{"compound": "Sb4AsTe4Br", "system": "atomically thin sheet", "method": "DFT-PBEsol", "lattice constant a [Å]": 4.171, "lattice constant b [Å]": 7.221, "height between the outermost atoms [Å]": 7.451}